compound & case & functional & remark & result \\
\hline
*Mo(NH2)Cl4 → *Mo(HCl)(NH)Cl3 on β-Mo2N(001) (Mo/N termination) & - & harmonic transition-state theory on optB88-vdW//rev-vdW-DF2 & the same calculation in rev-vdW-DF2 missed its lab check on barriers & log10 of the forward rate constant in s⁻¹ at 200 °C -2.5; log10 of the forward rate constant in s⁻¹ at 300 °C 0.3; log10 of the forward rate constant in s⁻¹ at 400 °C 2.3; log10 kr (s⁻¹) for the reverse reaction at 300 °C 9.7 \\
C2H5* → CH3CH* + H* on the Sc/Si-terminated ScSi(010) surface (lattice constants c < a < b) & - & harmonic transition-state theory on rev-vdW-DF2 & this method missed its lab check on barriers & log10 of the forward rate constant in s⁻¹ at 200 °C -2.3; log10 of the forward rate constant in s⁻¹ at 300 °C 0.4; log10 of the forward rate constant in s⁻¹ at 400 °C 2.4; log10 of the reverse rate constant in s⁻¹ at 300 °C, per site at unit coverages 6.2 \\
the reaction Ti(NH2)Br* → TiBr* + NH2* on N/Ti-terminated TiN(100) & - & harmonic transition-state theory on optB88-vdW//rev-vdW-DF2 & the same calculation in rev-vdW-DF2 missed its lab check on barriers & log10 of the forward rate constant in s⁻¹ at 200 °C -7.2; log10 of the forward rate constant in s⁻¹ at 300 °C -3.7; log10 of the forward rate constant in s⁻¹ at 400 °C -1.2; log10 of the reverse rate constant in s⁻¹ at 300 °C, per site at unit coverages 11.8 \\
HCHO* → HCO* + H* on Ir(111) already carrying 13.6 × 10¹⁴ F adatoms/cm² & slab area 1.03 × 10⁻¹⁴ cm² per cell & harmonic transition-state theory on RPBE//rev-vdW-DF2 & - & log10 of the forward rate constant in s⁻¹ at 200 °C 4.9; log10 of the forward rate constant in s⁻¹ at 300 °C 6.2; log10 of the forward rate constant in s⁻¹ at 400 °C 7.1; log10 of the reverse rate constant in s⁻¹ at 300 °C, per site at unit coverages 5.3 \\
AlCl3* → AlCl2* + Cl* on Mo(321) & - & harmonic transition-state theory on optB88-vdW//rev-vdW-DF2 & the same calculation in rev-vdW-DF2 missed its lab check on barriers; it probably has a faster way to split & log10 of the forward rate constant in s⁻¹ at 200 °C 11.0; log10 of the forward rate constant in s⁻¹ at 300 °C 11.3; log10 of the forward rate constant in s⁻¹ at 400 °C 11.5; log10 of the reverse rate constant in s⁻¹ at 300 °C, per site at unit coverages 4.9; reactive sticking coefficient at 300 °C (log10) 0.0 \\
reaction TiCpCl3* + H* → TiCl3* + CpH* on Al-terminated γ-TiAl(110) & - & harmonic transition-state theory on RPBE//rev-vdW-DF2 & may include the slab's own magnetism; the path may rise further; only an estimate, as no saddle converged & log10 k_fwd (s⁻¹ per site, unit coverages) at 200 °C -1.8; log10 k_fwd (s⁻¹ per site, unit coverages) at 300 °C 0.6; log10 k_fwd (s⁻¹ per site, unit coverages) at 400 °C 2.3; log10 of the reverse rate constant in s⁻¹ at 300 °C, per site at unit coverages 6.7 \\
elementary step cyclo[C(CH(CH2)(CH3))CHCC(CH3)(O)CHCH]* + O* -> cyclo[C(CH(CH2)2)CHCC(CH3)(O)CHCH]* + OH* on the Ru(10-15) surface & - & harmonic transition-state theory on rev-vdW-DF2 & this method missed its lab check on barriers & log10 k_fwd (s⁻¹ per site, unit coverages) at 200 °C -5.2; log10 k_fwd (s⁻¹ per site, unit coverages) at 300 °C -2.1; log10 k_fwd (s⁻¹ per site, unit coverages) at 400 °C 0.0; log10 of the reverse rate constant in s⁻¹ at 300 °C, per site at unit coverages 1.6 \\
decomposition RhF5* → RhF4* + F* over MnP-structured RhSi (011), Si termination, axes b < a < c & - & harmonic transition-state theory on rev-vdW-DF2 & this method missed its lab check on barriers; the saddle is mainly another motion than the bond's breaking; further bonds break past the saddle & log10 of the forward rate constant in s⁻¹ at 200 °C 11.7; log10 of the forward rate constant in s⁻¹ at 300 °C 11.8; log10 of the forward rate constant in s⁻¹ at 400 °C 11.9; log10 of the reverse rate constant in s⁻¹ at 300 °C, per site at unit coverages -8.1 \\
the reaction CCO* → CO* + C* on Ni(111) & - & harmonic transition-state theory on rev-vdW-DF2 & this method missed its lab check on barriers & log10 of the forward rate constant in s⁻¹ at 200 °C 3.3; log10 of the forward rate constant in s⁻¹ at 300 °C 4.9; log10 of the forward rate constant in s⁻¹ at 400 °C 6.0; log10 of the reverse rate constant in s⁻¹ at 300 °C, per site at unit coverages 2.6 \\
the reaction SiI3CH3* → SiI2CH3* + I* on Si-terminated C54-TiSi2(111) & - & harmonic transition-state theory on optB88-vdW//rev-vdW-DF2 & the same calculation in rev-vdW-DF2 missed its lab check on barriers & log10 of the forward rate constant in s⁻¹ at 200 °C 9.4; log10 of the forward rate constant in s⁻¹ at 300 °C 9.9; log10 of the forward rate constant in s⁻¹ at 400 °C 10.3; log10 of the reverse rate constant in s⁻¹ at 300 °C, per site at unit coverages 1.3; reactive sticking coefficient at 300 °C (log10) -1.1 \\
the reaction Rh(hfac)(CO)2* → Rh(hfac)(CO)* + CO* on Rh(211) & hfac: hexafluoroacetylacetonate & harmonic transition-state theory on RPBE//rev-vdW-DF2 & - & log10 of the forward rate constant in s⁻¹ at 200 °C 7.7; log10 of the forward rate constant in s⁻¹ at 300 °C 8.5; log10 of the forward rate constant in s⁻¹ at 400 °C 9.1; log10 of the reverse rate constant in s⁻¹ at 300 °C, per site at unit coverages 2.7; reactive sticking coefficient at 300 °C (log10) 0.0 \\
CH3C(ads) → CH3(ads) + C(ads) on mixed-terminated (Hf/N) HfN(100) & - & harmonic transition-state theory on optB88-vdW//rev-vdW-DF2 & the same calculation in rev-vdW-DF2 missed its lab check on barriers; the program warned about an electronic state & log10 of the forward rate constant in s⁻¹ at 200 °C 0.0; log10 of the forward rate constant in s⁻¹ at 300 °C 2.3; log10 of the forward rate constant in s⁻¹ at 400 °C 4.0; log10 of the reverse rate constant in s⁻¹ at 300 °C, per site at unit coverages -2.0 \\
SiClI2* -> SiI2* + Cl* on IrSi(011) with Si termination, in the b < a < c setting & - & harmonic transition-state theory on rev-vdW-DF2 & this method missed its lab check on barriers; the saddle has no imaginary mode on a rigid slab & log10 of the forward rate constant in s⁻¹ at 200 °C 11.7; log10 of the forward rate constant in s⁻¹ at 300 °C 11.9; log10 of the forward rate constant in s⁻¹ at 400 °C 12.0; log10 of the reverse rate constant in s⁻¹ at 300 °C, per site at unit coverages 5.8 \\
elementary step AlH3F* → AlH3* + F* at the Al/Rh-terminated (110) surface of RhAl & - & harmonic transition-state theory on rev-vdW-DF2 & this method missed its lab check on barriers & log10 of the forward rate constant in s⁻¹ at 200 °C 0.8; log10 of the forward rate constant in s⁻¹ at 300 °C 3.0; log10 of the forward rate constant in s⁻¹ at 400 °C 4.6; log10 of the reverse rate constant in s⁻¹ at 300 °C, per site at unit coverages 10.0 \\
C2H2(ads) → 2 CH(ads) on NbSi2(10-12) with Si termination & - & harmonic transition-state theory on r²SCAN+rVV10//rev-vdW-DF2 & the same calculation in rev-vdW-DF2 missed its lab check on barriers & log10 of the forward rate constant in s⁻¹ at 200 °C 3.9; log10 of the forward rate constant in s⁻¹ at 300 °C 5.5; log10 of the forward rate constant in s⁻¹ at 400 °C 6.7; log10 of the reverse rate constant in s⁻¹ at 300 °C, per site at unit coverages 1.9; reactive sticking coefficient at 300 °C (log10) 0.0 \\
Cl–H bond cleavage in adsorbed HCl, leaving Cl* and H*, on Mo5Si3(110) with Si termination & - & harmonic transition-state theory on rev-vdW-DF2 & this method missed its lab check on barriers & log10 of the forward rate constant in s⁻¹ at 200 °C 11.5; log10 of the forward rate constant in s⁻¹ at 300 °C 11.6; log10 of the forward rate constant in s⁻¹ at 400 °C 11.6; log10 of the reverse rate constant in s⁻¹ at 300 °C, per site at unit coverages -3.3; reactive sticking coefficient at 300 °C (log10) -0.6 \\
surface reaction cyclo[CH2CH2CH2CH2CH2](ads) → cyclo[CH2CH2CH2CH2CH](ads) + H(ads) on PtSi(011) (Si termination, b < a < c setting) & - & harmonic transition-state theory on optB88-vdW//rev-vdW-DF2 & the same calculation in rev-vdW-DF2 missed its lab check on barriers & log10 of the forward rate constant in s⁻¹ at 200 °C -0.2; log10 of the forward rate constant in s⁻¹ at 300 °C 1.9; log10 of the forward rate constant in s⁻¹ at 400 °C 3.3; log10 of the reverse rate constant in s⁻¹ at 300 °C, per site at unit coverages -6.7; reactive sticking coefficient at 300 °C (log10) -9.5 \\
elementary step CH3CO* → CH3C* + O* at the Ni/Si-terminated (111) surface of NiSi & - & harmonic transition-state theory on r²SCAN+rVV10//rev-vdW-DF2 & the same calculation in rev-vdW-DF2 missed its lab check on barriers & log10 of the forward rate constant in s⁻¹ at 200 °C 6.9; log10 of the forward rate constant in s⁻¹ at 300 °C 8.0; log10 of the forward rate constant in s⁻¹ at 400 °C 8.7; log10 of the reverse rate constant in s⁻¹ at 300 °C, per site at unit coverages -0.1 \\
surface reaction TaF5(ads) + AlI2(ads) → TaF4(ads) + AlFI2(ads) on Al-terminated Al3Ta(110) & - & harmonic transition-state theory on rev-vdW-DF2 & this method missed its lab check on barriers & log10 k_fwd (s⁻¹ per site, unit coverages) at 200 °C 11.7; log10 k_fwd (s⁻¹ per site, unit coverages) at 300 °C 11.9; log10 k_fwd (s⁻¹ per site, unit coverages) at 400 °C 12.0; log10 of the reverse rate constant in s⁻¹ at 300 °C, per site at unit coverages 4.6 \\
scission of surface-bound CH3CH(CH2)NC(CH3)NC(CH2)CH3 into surface-bound CH3C(CH2)NC(CH3)N and CH3CHCH2 on Cu(111) & - & harmonic transition-state theory on rev-vdW-DF2 & this method missed its lab check on barriers & log10 of the forward rate constant in s⁻¹ at 200 °C 1.3; log10 of the forward rate constant in s⁻¹ at 300 °C 3.5; log10 of the forward rate constant in s⁻¹ at 400 °C 5.0; log10 of the reverse rate constant in s⁻¹ at 300 °C, per site at unit coverages 4.6 \\
reaction Ta((CH3)3CNH)(NH2)* → Ta((CH3)3CNH)(NH)* + H* on N-terminated ε-TaN(10-11) & - & harmonic transition-state theory on r²SCAN+rVV10//rev-vdW-DF2 & the same calculation in rev-vdW-DF2 missed its lab check on barriers & log10 of the forward rate constant in s⁻¹ at 200 °C 5.0; log10 of the forward rate constant in s⁻¹ at 300 °C 6.6; log10 of the forward rate constant in s⁻¹ at 400 °C 7.7; log10 of the reverse rate constant in s⁻¹ at 300 °C, per site at unit coverages -3.7 \\
reaction Ni(CH3N(CH2)CH2CH(CH3)O)* → Ni* + CH3N(CH2)CH2CH(CH3)O* on Ni-terminated δ-Ni2Si(100) (axes b < a < c) & - & harmonic transition-state theory on rev-vdW-DF2 & this method missed its lab check on barriers; the barrier may be too low, as DFT didn't follow the whole path; DFT didn't follow the whole path & log10 of the forward rate constant in s⁻¹ at 200 °C 3.9; log10 of the forward rate constant in s⁻¹ at 300 °C 5.5; log10 of the forward rate constant in s⁻¹ at 400 °C 6.6; log10 of the reverse rate constant in s⁻¹ at 300 °C, per site at unit coverages 3.8 \\
copper–ligand bond scission Cu(CF3C(O)CC(CF3)O)* → Cu* + CF3C(O)CC(CF3)O* on Al-terminated θ-CuAl2(001) & - & harmonic transition-state theory on r²SCAN+rVV10//rev-vdW-DF2 & the same calculation in rev-vdW-DF2 missed its lab check on barriers & log10 of the forward rate constant in s⁻¹ at 200 °C 7.1; log10 of the forward rate constant in s⁻¹ at 300 °C 8.1; log10 of the forward rate constant in s⁻¹ at 400 °C 8.7 \\
the reaction SiBr2I* → SiBrI* + Br* on Si-terminated hexagonal MoSi2(10-11) & - & harmonic transition-state theory on r²SCAN+rVV10//rev-vdW-DF2 & the same calculation in rev-vdW-DF2 missed its lab check on barriers; the surface itself rearranges & log10 of the forward rate constant in s⁻¹ at 200 °C 8.8; log10 of the forward rate constant in s⁻¹ at 300 °C 9.5; log10 of the forward rate constant in s⁻¹ at 400 °C 10.0; log10 of the reverse rate constant in s⁻¹ at 300 °C, per site at unit coverages 1.8 \\